Simulation summary

According to HSE06 ΔSCF on r²SCAN+rVV10 geometries, a surface Hf atom (bonded to 6 O, and to N of the adsorbate; 1.6 Å below the adsorbate-free surface's top heavy atom) beside intact adsorbed imidazole on hydroxylated monoclinic HfO2(-111), with 2.3 terminal OH and 2.3 bridging OH per nm² (coverage 0.76 per nm²) (remark: its lab check passed, but had no case like this; its calibration, in a metal, may not carry over; less sure for a transition metal in a compound) has a Hf 4f7/2 binding energy (referenced to the vacuum level of the adsorbate-free surface, calibrated to one measured line) of 21.50 eV.